DFT results

compound  symmetry  method  Debye temperature from elastic constants [K]  expt.
Bi2Sb4O8S  P-1, #2  SevenNet-0 (machine-learned potential)  172.6  -
SrMgNBr  R-3m, #166  GGA-PBEsol  334.4  -
ordered Mg0.25Cd0.75Se0.5Te0.5  Amm2, #38  HSE12  185.4  -
Ti3Te  Cmcm, #63  GGA-PBEsol  325.8  -
B4AlP3As2  R3m, #160  GGA-PBEsol  671.5  -
Mg2HfO4  C2/m, #12  GGA-PBEsol  480.6  -
TlCu3SeS  C2/m, #12  PET-OMat-S (machine-learned potential)  155.7  -
LiZn2GaSe4  I-42m  GGA-PBEsol  256.0  -
In5N3As2  C2  GGA-PBEsol  295.1  -
Sc2SnSb  R-3m, #166  HSE  238.8  -
RbLiMgSe2  I-4m2, #119  GGA-PBEsol  221.8  -
CGe3Si6  Imm2  GGA-PBEsol  516.6  -
Ga2Al2N3P  Cmm2, #35  PET-OMAD-S (machine-learned potential)  609.2  -
GaAsO4  I-4, #82  GGA-PBEsol  261.0  -
ordered In0.5Al0.5P0.25As0.75  P-4m2, #115  GGA-PBEsol  312.5  -
V2Fe  Fddd, #70  GGA-PBEsol  453.8  -
VPd2Ag  P4/mmm, #123  HSE  304.2  -
TaV2Ga  P4/mmm, #123  GGA-PBEsol  400.4  -
AlRhF6  R-3, #148  HSE  484.6  -
Ca3Ga2As4  C2/c, #15  PET-OMat-S (machine-learned potential)  280.9  -
Mo2Zn  P-3m1  GGA-PBEsol  366.8  -
Ta5Pt  Cmmm  HSE  247.5  -
SrAl2S4  I422  HISS  350.1  -
ScVO4  P2/c, #13  PET-OMAD-S (machine-learned potential)  578.1  -
RbNaBr2  R-3m  HSE  160.1  -
Rb2H2Se  C2/c, #15  GGA-PBEsol  156.0  -
AgScMnCl6  P312, #149  GGA-PBEsol  218.2  -
ordered BaS0.25Se0.75  R-3m, #166  GGA-PBEsol  221.8  -
CaMoO4  Cmcm, #63  GGA-PBEsol  317.6  CaMoO4 (I41/a): Debye temperature = 432.8 K (298 K, from elastic constants, Hill average from single-crystal elastic constants, ultrasonic pulse)
NaCd2AlS4  I-42m  HSE  260.0  -
HfPb2GeO8  Imm2, #44  GGA-PBEsol  383.1  -
ZnCdCu4O6  Pmm2  GGA-PBEsol  327.7  -